Computed values

At the MACE-MPA-0 (machine-learned potential) level, sinoite (disilicon dinitride oxide) (ε_biax = +2% in the (001) plane) shows an energy relative to the unstrained cell of 10.57 meV/atom and a mean in-plane stress, positive in tension of 6.945 GPa.
According to DFT-PBEsol, Na3As-type trisodium antimonide (ε_biax = +1.6% in the (0001) plane) has an energy relative to the unstrained cell of 2.511 meV/atom and a mean in-plane stress, positive in tension of 0.884 GPa.
At the DFT-PBE level, ordered Ge₀.₆₂₅Si₀.₃₇₅ (P3m1, #156) (ε_biax = +1% in the (0001) plane) shows an energy relative to the unstrained cell of 2.453 meV/atom and a mean in-plane stress, positive in tension of 1.722 GPa.
According to DFT-PBE, ordered In₀.₅Ga₀.₅N (Pmn2₁, #31) ([010] axis strained uniaxially by -2%) has an energy relative to the unstrained cell of 3.613 meV/atom and a uniaxial stress, positive in tension of -4.071 GPa.
At the MACE-MPA-0 (machine-learned potential) level, Sn₂Cu₃Ni₃ (Amm2, #38) ((001) biaxial strain, ε_∥ = +1.5%, ε_⊥ = 0) shows an energy relative to the unstrained cell of 5.268 meV/atom and a mean in-plane stress, positive in tension of 3.954 GPa.
At the PET-OMAD-S (machine-learned potential) level, WTaN₂ (P3m1, #156) (ε_biax = -0.8% in the (0001) plane) shows an energy relative to the unstrained cell of 1.745 meV/atom and a mean in-plane stress, positive in tension of -2.854 GPa.
According to DFT-PBE, BaCaCd4Sb4 (P2/m) (+3% uniaxial strain along [010]) has an energy relative to the unstrained cell of 4.667 meV/atom and a uniaxial stress, positive in tension of 1.572 GPa.
According to DFT-PBE, orthorhombic tridymite (silicon dioxide) (C222₁, #20) (ε_biax = -2.4% in the (001) plane) has an energy relative to the unstrained cell of 4.376 meV/atom and a mean in-plane stress, positive in tension of -1.646 GPa.
According to MACE-MPA-0 (machine-learned potential), cubic NbBaO₃ (ε_biax = -2% in the (001) plane) has an energy relative to the unstrained cell of 12.13 meV/atom and a mean in-plane stress, positive in tension of -7.141 GPa.
According to DFT-PBE, NiFeSi₂O₆ (R-3, #148) ((0001) biaxial strain, ε_∥ = +2%, ε_⊥ = 0) (remark: doubtful) has an energy relative to the unstrained cell of 8.085 meV/atom.
According to GFN1-xTB (tight binding), zinc-blende AlP (F-43m) (+2.25% shear strain between [110] and [001]) has an energy relative to the unstrained cell of 1.634 meV/atom and a shear stress of 1.098 GPa.
According to GFN1-xTB (tight binding), ordered Sn₀.₃₇₅Si₀.₆₂₅ (Cmm2, #35) ([100] axis strained uniaxially by +1%) has an energy relative to the unstrained cell of 0.839 meV/atom and a uniaxial stress, positive in tension of 1.186 GPa.
According to SevenNet-l3i5 (machine-learned potential), MgCr4S8 (R3m) (+1.5% uniaxial strain along [11-20]) (remark: doubtful) has an energy relative to the unstrained cell of 0.908 meV/atom and a uniaxial stress, positive in tension of 1.059 GPa.
According to GFN1-xTB (tight binding), NiCo₂Si₆ (P-3m1, #164) ([1-100], [11-20] shear strain component = +1.8%) has an energy relative to the unstrained cell of 0.600 meV/atom and a shear stress of 0.760 GPa.
At the GFN1-xTB (tight binding) level, InGa2P3 (Imm2) (+2% biaxial strain in the (001) plane) shows an energy relative to the unstrained cell of 5.658 meV/atom and a mean in-plane stress, positive in tension of 1.906 GPa.
According to PBE+D3(BJ), ordered Hf₀.₇₅Zr₀.₂₅Se₂ (C2/m, #12) (ε_biax = +2% in the (100) plane) has an energy relative to the unstrained cell of 7.886 meV/atom and a mean in-plane stress, positive in tension of 2.565 GPa.
According to PET-OMAD-S+D3(BJ) (machine-learned potential), WMoS2Se2 (P3m1) (-1% uniaxial strain along [11-20]) has an energy relative to the unstrained cell of 1.217 meV/atom and a uniaxial stress, positive in tension of -2.195 GPa.
At the DFT-PBE level, LiH2OCl (Cmcm) (-0.75% biaxial strain in the (100) plane) shows an energy relative to the unstrained cell of 0.217 meV/atom and a mean in-plane stress, positive in tension of -0.417 GPa.
According to DFT-PBEsol, SnCdCu₂ (P-6m2, #187) ((11-20) biaxial strain, ε_∥ = +2.4%, ε_⊥ = 0) (remark: doubtful) has an energy relative to the unstrained cell of 12.53 meV/atom.
At the PET-OMat-S (machine-learned potential) level, AlGaInP₃ (P3m1, #156) (ε_biax = -1% in the (0001) plane) shows an energy relative to the unstrained cell of 2.232 meV/atom and a mean in-plane stress, positive in tension of -1.602 GPa.
At the PET-MAD-S 1.6 (machine-learned potential) level, Ga₂CdZn₂GeO₈ (Cm, #8) (uniaxially strained by -1.5% along [010], zero transverse strain) shows an energy relative to the unstrained cell of 2.078 meV/atom and a uniaxial stress, positive in tension of -4.008 GPa.
At the PET-OMAD-S (machine-learned potential) level, MoW₂O₉ (Cmmm, #65) (ε_biax = +1.6% in the (001) plane) shows an energy relative to the unstrained cell of 10.25 meV/atom and a mean in-plane stress, positive in tension of 6.661 GPa.
According to DFT-PBE, MgLa2WO6 (R-3) (+3.6% biaxial strain in the (11-20) plane, other dimensions held) has an energy relative to the unstrained cell of 29.27 meV/atom and a mean in-plane stress, positive in tension of 9.396 GPa.
At the DFT-PBE level, AlSc₂YN₄ (C2/m, #12) (ε_biax = +1% in the (100) plane) shows an energy relative to the unstrained cell of 2.841 meV/atom and a mean in-plane stress, positive in tension of 3.983 GPa.